AuInGeSe2S2 [C2, monoclinic], uniaxial strain ∥ [100]: +1.6%, transverse dimensions constant by PET-OMat-S (machine-learned potential) -> strain energy 1.689 meV atom⁻¹, applied uniaxial stress (σ > 0 for tension) 1.236 GPa
Li2Ba2BiSb [Imma, orthorhombic], +2% biaxial strain parallel to (001) by DFT-PBEsol -> strain energy 4.225 meV atom⁻¹, average in-plane stress (tensile positive) 1.155 GPa
LaSc3As4Se4 [Pm, monoclinic], +1.5% biaxial strain parallel to (010) by N12 -> strain energy 3.439 meV atom⁻¹, average in-plane stress (tensile positive) 1.983 GPa
CdMnS2 [Cm, monoclinic], +1% biaxial strain in (100), no Poisson relaxation by MACE-MPA-0 (machine-learned potential) -> strain energy 1.630 meV atom⁻¹, average in-plane stress (tensile positive) 1.058 GPa
Mg2RhIn [Cmcm], +2.4% shear strain between [001] and [010] by PET-MAD-S 1.6 (machine-learned potential) -> strain energy 0.782 meV atom⁻¹, shear stress 0.588 GPa
alpha-elemental bismuth, under uniaxial strain of -0.75% in the [11-20] direction by DFT-PBEsol -> strain energy 0.327 meV atom⁻¹, applied uniaxial stress (σ > 0 for tension) -0.381 GPa
Pb3Si3N8 [P-6, hexagonal], +1.6% biaxial strain parallel to (0001) by DFT-PBEsol -> strain energy 4.565 meV atom⁻¹, average in-plane stress (tensile positive) 3.450 GPa
rutile plumbic oxide, +1% biaxial strain parallel to (110) by DFT (LDA) -> strain energy 2.943 meV atom⁻¹, average in-plane stress (tensile positive) 3.716 GPa
ordered Ba0.75Sr0.25NiO2 [Imm2, orthorhombic], under uniaxial strain of +1% in the [001] direction by rigid-ion Morse (force field) (remark: doubtful: it relaxed to a cell whose proportions differ from the given one's by over 8%) -> strain energy 0.348 meV atom⁻¹, applied uniaxial stress (σ > 0 for tension) 0.665 GPa
chalcopyrite cadmium germanium diarsenide [I-42d, tetragonal], +1.5% biaxial strain parallel to (110) by DFT-PBEsol -> strain energy 3.827 meV atom⁻¹, average in-plane stress (tensile positive) 1.678 GPa
Zn2SiO4 [I-42d], -3% uniaxial strain along [001], other dimensions held by rigid-ion Morse (force field) -> strain energy 6.758 meV atom⁻¹, applied uniaxial stress (σ > 0 for tension) -6.484 GPa
AgIn3As2Te2 [P-4m2, tetragonal], sheared by +1.5% between the [001] and [100] axes by DFT-r2SCAN -> strain energy 0.478 meV atom⁻¹, shear stress 0.341 GPa
WMn2B4 [Immm], +3% biaxial strain in the (010) plane by MACE-MPA-0 (machine-learned potential) -> strain energy 26.07 meV atom⁻¹, average in-plane stress (tensile positive) 15.95 GPa
Ag3P11 [Cm, monoclinic], -4.5% biaxial strain parallel to (001) by DFT-r2SCAN (remark: doubtful) -> strain energy 35.11 meV atom⁻¹
ScInTe3 [Cmc2_1, orthorhombic], under uniaxial strain of -4.5% in the [100] direction by rev-vdW-DF2 -> strain energy 11.37 meV atom⁻¹, applied uniaxial stress (σ > 0 for tension) -2.486 GPa
Zr5TaGe4 [P4/m, tetragonal], -2% biaxial strain parallel to (001) by DFT-PBEsol -> strain energy 13.37 meV atom⁻¹, average in-plane stress (tensile positive) -5.909 GPa